Formula, Symmetry, System, Method, Remark, Result
alpha-Al2O3, R-3c, "interstitial Cu, net spin 1 μB at charge 0 and 0 μB at charge -1, in a metastable form at charge -1", r²SCAN, one charge is never the lowest (negative U); such values missed their lab check, "E(q = 0, Req of q = -1) − E(q = 0, Req of q = 0) 2.07 eV; Huang–Rhys factor in charge state 0, starting from the geometry of charge state -1 53; effective phonon energy ħΩ in charge state 0, along the 0/-1 configuration coordinate 34 meV; effective phonon energy ħΩ in charge state -1, along the 0/-1 configuration coordinate 27 meV; PL FWHM (0 K, hole capture, initial charge -1) 0.72 eV"
Al2O3 on GaN(0001), -, added O atom (bonded to 3 Ga at 1.92 to 1.93 Å; 1.2 Å into the GaN from the interface at the N face (000-1) of GaN) at an N dangling bond (backed by three Ga) with O in place of the N (charge 0; 1.2 Å into the GaN from the interface at the N face (000-1) of GaN) in a stack, r2SCAN ΔSCF on HSE06 geometries, atoms' shifts narrowly missed their lab check; one small model of the interface; the glass has partly ordered; includes this model's interface dipole, O 1s XPS peak shift toward higher binding energy from the average position inside the amorphous Al2O3 before the defect is introduced -0.32 eV
a-InGaZnO (In:Ga:Zn = 3:2:1), -, "O atom (neighbours Ga at 1.86 Å (which has 4 O), Ga at 1.88 Å (4 O), In at 2.07 Å (5 O)), defect-free, melt-quenched sample 2, broadened by 1 eV, energy scale aligned to the experimental peak of ZnO", r2SCAN with half a core hole, not checked against measurements; a learned potential made the glass, X-ray absorption cross-section σ at O K-edge peak 1 of 3 1.18 Mb; X-ray absorption cross-section σ at the 2nd of 3 O K-edge peaks 1.07 Mb; O K-edge XANES peak cross-section (peak 3 of 3) 0.41 Mb
vacancy-mediated diffusion of substitutional Cl paired with a vacancy on the Ir sublattice along the Σ3 (112)[1-10] symmetric tilt boundary of CsCl-type IrAl, -, -, GGA-PBEsol, not checked against measurements, E_segr vs the same defect in bulk IrAl (<0 = bound) -1.50 eV
pristine Si0.5Ge0.5(100) with buckled dimers in a p(2×2) arrangement, -, "surface Ge atom (bonded to Si and Ge, and to F and N of the adsorbate; 0.4 Å below the adsorbate-free surface's top heavy atom) beside reacted NF3 (split into FN (on Ge and Si), F (on Si) and F (on Ge)), adsorption density 0.82 nm⁻²", PBEsol ΔSCF on r2SCAN+rVV10 geometries, one random arrangement of the alloy; a 3p hole stands in for the 3d one; other products may be lower, "Ge 3d5/2 BE (vs. E_vac of the adsorbate-free surface, one-point calibration to experiment) 35.09 eV; ΔEB(Ge 3d5/2) relative to the substrate line 1.16 eV"
reaction Ni(tmeda)* → Ni* + tmeda* on Ni/Si-terminated NiSi(010) (axes b < a < c), -, tmeda: tetramethylethylenediamine, rev-vdW-DF2, this method puts whole depositions too far uphill, ΔE of reaction with adsorbates at infinite separation 0.32 eV
a-InGaZnO (In:Ga:Zn = 2:1:3), -, O atom (of those within 4 Å) whose 1s level changes most at an O vacancy (charge 0), r2SCAN with a full core hole, such values missed their lab check; a learned potential made the glass; some sites may ionize in a larger cell; some sites include a lasting rearrangement of the glass, "1σ width of the distribution of O K-edge absorption centroid shifts over 27 sites 0.16 eV; 3-site average of the K-edge NEXAFS centroid shift for O bonded to 2 In and 1 Ga, with respect to the same atom in the defect-free cell -0.21 eV; 4-site average of the K-edge NEXAFS centroid shift for O bonded to 2 In and 2 Zn, with respect to the same atom in the defect-free cell 0.07 eV; site-matched ΔEc of the O K edge relative to the pristine host, averaged over 5 sites bonded to 1 In, 1 Ga and 2 Zn -0.16 eV"
baddeleyite-type hafnia, -, "F_O-Ti_Hf complex, 3-coordinate O site, mean O–Hf bond length 2.08 Å, spin-only moments 0 μB (charge +1) and 1 μB (charge 0), charge 0 in a higher-lying local minimum", DD-r2SCAN, "the host also self-traps holes; such barriers missed their lab check, and real ones can be far lower", "ΔEb for hole capture, q = 0 (classical, from potential energy curves along the configuration coordinate) 1.77 eV; Marcus barrier for valence-band hole capture by the 0 charge state 1.39 eV"
Hf-O bond of Hf(OH)3-OY(OH)2(H2O) (model cluster of doped or mixed HfO2) cleaved in water by HCl, -, "3 more waters included explicitly, 1 mol dm⁻³ etchant with its components already associated, metal first takes up the new ligand", ωB97M-V/SMD//B3LYP-D4, "this method missed its lab check; the metal has fewer neighbors than in many solids, so may react far more easily than its film; the metal may hold too few waters; ωB97M-V's barriers on metals are below measured ones; forms with a further bridge, which can be much lower, were left out", ΔE‡_elec(gas) contribution to ΔG‡ (25 °C) 85.8 kJ mol⁻¹; continuum solvation contribution to the Gibbs energy of activation at 25 °C -15.2 kJ mol⁻¹; zero-point energy contribution to the Gibbs free energy of activation at 25 °C -3.3 kJ mol⁻¹; ΔH_therm contribution to ΔG‡(25 °C) 0.6 kJ mol⁻¹; contribution of the entropy of activation to ΔG‡ at 25 °C (−TΔS‡) -3.5 kJ mol⁻¹
the reaction Ni(CH3N(CH3)CH2CHN(CH3)CH3)Cl2* → NiCl2* + CH3N(CH3)CH2CHN(CH3)CH3* on Al-terminated NiAl(100), -, -, harmonic transition-state theory on optB88-vdW//rev-vdW-DF2, the same calculation in rev-vdW-DF2 missed its lab check on barriers; the saddle has no imaginary mode on a rigid slab; an earlier saddle may be higher, log₁₀ of the forward rate constant kf (s⁻¹) at 200 °C 10.8; log₁₀ of the forward rate constant kf (s⁻¹) at 300 °C 11.2; log₁₀ of the forward rate constant kf (s⁻¹) at 400 °C 11.5; log10 of the backward rate constant in site⁻¹ s⁻¹ at 300 °C and unit coverages 9.1
gaseous GaMe2(NCO), -, name: (isocyanato)dimethylgallium, binary-encounter-Bethe (BEB) theory on G0W0 levels//ωB97X-D3(BJ), not checked against measurements, total EI cross section (12 eV) 0.347 Å²; total EI cross section (15 eV) 1.40 Å²; total EI cross section (20 eV) 4.42 Å²; total EI cross section (30 eV) 8.84 Å²; total EI cross section (50 eV) 12.8 Å²; total EI cross section (70 eV) 13.8 Å²
gaseous CoCl2(OH), -, name: dichloro(hydroxo)cobalt, binary-encounter-Bethe (BEB) theory on Hartree-Fock orbitals with an ωB97M-V threshold, not checked against measurements, "kiz (Maxwellian, Te = 2 eV) 1e-16 m³/s"
AlSb, F-43m, "recoiling Al atom, bonded to 4 Sb, 144-atom cell at 0 K, kicked along [-1 -0.72 0.65], 11° from pointing at a bonded neighbour, on a line that passes 0.5 Å from the Sb atom 2.6 Å ahead, one trajectory after a recoil of 18.8 eV", r2SCAN molecular dynamics, -, potential energy relative to the perfect crystal at 37.23 fs 8.62 eV; potential energy relative to the perfect crystal at 53.48 fs 4.84 eV; potential energy relative to the perfect crystal at 80.61 fs 7.84 eV; potential energy relative to the perfect crystal at 119.95 fs 11.02 eV; potential energy relative to the perfect crystal at 182.78 fs 13.70 eV; potential energy relative to the perfect crystal at 273.4 fs 13.75 eV
pristine Au(111), -, "ordered monolayer of the phosphonic acid C11H26NO3P (R-PO(OH)2 → RPO3H* + ½ H2, R = 11-aminoundecyl), 3.43 molecules/nm², 1 per cell", BEEF-vdW on rev-vdW-DF2 geometries, not checked against measurements; without the herringbone reconstruction, grafting energy per molecule from the vapour onto the ungrafted surface (favourable when negative) -0.79 eV; work function of the surface without the monolayer 5.35 eV
2H-phase MoS2 (P63/mmc) with 6.25% substitution of Cl for S (dopant density 2.3×10²¹ cm⁻³), -, "bulk layered crystal, periodic array of neutral dopants, at the undoped r2SCAN+rVV10 lattice, a competing form, site symmetry m", r2SCAN+rVV10, not checked against measurements, total energy relative to the favored structure with 3m site symmetry 0.00 eV; average bond length around Cl 2.568 Å; length of the shortest bond to chlorine 2.484 Å; length of the longest bond between chlorine and its nearest neighbours 2.736 Å; magnitude of the Cl off-centring from the lattice site 0.24 Å; supercell magnetic moment per dopant atom 0.99 μ_B
ZrO2, Pca21, Mg on Zr's site, r²SCAN, this charge state isn't settled, "off-center distance of the Mg dopant, charge state +1 0.34 Å"